Computed values

r²SCAN gives TiFeCoNi (space group Pmmm) a wavelength of the dip in R(λ) of 420 nm and a reflectivity at the bottom of the spectral dip of 58 %. r²SCAN gives Zr2BaS4 (space group Cmcm) a wavelength of the dip in R(λ) of 440 nm and a reflectivity at the bottom of the spectral dip of 21 %.